First-principles data

A Ti_In center in zinc-blende indium monophosphide (space group F-43m) (substituted fraction x = 1/16) was studied in revPBE0, where its total magnetic moment per cell equals 0.999 μ_B and its maximum site-projected spin moment equals 0.826 μ_B.

A Bi_Sb center (next to 6 Te) in monoclinic Sb4S3SeTe2 (space group Cm) (substituted fraction x = 1/12) was studied in optB86b-vdW (remark: doubtful: it includes the strain energy of another functional's geometry), where its substitution energy equals -0.16 eV.

orthorhombic Rh7CoW (space group Fmm2) was studied in MACE-MPA-0 (machine-learned potential), where its Debye characteristic temperature from elastic data equals 462.1 K.

A V_Ti⁰ center in orthorhombic Ir5Ti (space group Cmmm) (36-site supercell, μ_Ir at the Ir-rich limit) was studied in PBEsol, where its defect formation energy equals 2.49 eV.